DFT results

Formula & Space group & Method & States at the Fermi level [per eV per atom] \\
\hline
CuIrRh & P63mc, No. 186 & r2SCAN & 0.83 \\
IrGe2 & Pnnm & r2SCAN & 0.38 \\
RuSc3Si3 & C2/m, No. 12 & r2SCAN & 0.42 \\
PdRh2Hf & P4/mmm, No. 123 & r2SCAN & 0.84 \\
Ga2Zn2MgCa & P-3m1, No. 164 & r2SCAN & 0.29 \\
RhFe2Sr3O9 & P4/mmm, No. 123 & r2SCAN+U & 0.19 \\
AuCoSe4 & P2/m, No. 10 & r2SCAN & 0.061 \\
V2RhGe & P21/m & r2SCAN & 0.72 \\
Ca2Pt2O7 & Fd-3m & r2SCAN & 0.49 \\
Zn2Ag2Ba & P-1, No. 2 & r2SCAN & 0.49 \\
TlAuNa4 & Fmmm, No. 69 & r2SCAN & 0.30 \\
In3Y12La & P4/mmm, No. 123 & r2SCAN & 0.88 \\
IrRh2CoLa8 & P2/m, No. 10 & r2SCAN & 0.81 \\
Ni3LiGe & Cmcm, No. 63 & r2SCAN & 0.45 \\
ZrHfSc3 & C2/m, No. 12 & r2SCAN & 1.33 \\
SnCe4Se3 & I4/mmm, No. 139 & r2SCAN+rVV10 & 0.57 \\
PtPdRhZr & Pmmm, No. 47 & r2SCAN & 0.82 \\
BaPdAuBi2 & P21/m & r2SCAN+rVV10 & 0.39 \\
Zn3PdTi2 & Cmmm, No. 65 & r2SCAN & 0.42 \\
CuIr9Nb2 & P4/mmm, No. 123 & r2SCAN & 0.72 \\
Au2Cu5Pt2 & C2/m, No. 12 & r2SCAN & 0.37 \\
GaBa3Sb2O9 & P-3m1, No. 164 & r2SCAN & 0.050 \\
NbSc12C7 & R-3, No. 148 & r2SCAN & 0.52 \\
La2PSe & R-3m & r2SCAN+rVV10 & 0.39 \\
PtPdSrGe2 & P4/nmm, No. 129 & r2SCAN & 0.44 \\
RuCoSrAs2 & I-4m2, No. 119 & r2SCAN & 0.40 \\
Pt2NiCa & R-3m, No. 166 & r2SCAN & 0.59 \\
ordered VW0.5Mo0.5 & F-43m, No. 216 & r2SCAN & 0.89 \\
Ag4TeSe & C2/c & r2SCAN & 0.029 \\
Pa2ScNiS5 & Cmc21, No. 36 & r2SCAN & 0.48 \\
RuZr6Ge2 & P-62m, No. 189 & r2SCAN & 1.15 \\
RhRu5Ta6 & C2/m, No. 12 & r2SCAN & 0.49 \\